- the reaction AlH3(N(CH3)3)* → AlH3* + N(CH3)3* on Mo(110) precovered with 10.7 F per nm², 1.12 nm² cell: r2SCAN+rVV10//rev-vdW-DF2 (remark: the same calculation in rev-vdW-DF2 missed its lab check on clean surfaces' barriers; the layer rearranges into a higher form than its reference, and a lower one may exist; an adsorbed state may be short-lived; it may split as it lands; the layer has a lower arrangement that the search missed; the barrier may be too high, as the path starts above the reactants' lowest state; only an estimate, as no saddle converged) activation barrier relative to the adsorbed reactant 1.81 eV
- the reaction CH2C(C)CH2* → CH2C(C)CH* + H* on Ru(10-11): optB88-vdW//rev-vdW-DF2 (remark: the same calculation in rev-vdW-DF2 missed its lab check) activation barrier relative to the adsorbed reactant 0.66 eV
- decomposition step of surface-bound cyclic C(CHCH)CHCHCHCH to cyclic C(CHC)CHCHCHCH plus adsorbed H on Rh(111): r2SCAN+rVV10//rev-vdW-DF2 (remark: the same calculation in rev-vdW-DF2 missed its lab check; the slab's lower magnetic state isn't used) activation barrier relative to the adsorbed reactant 0.56 eV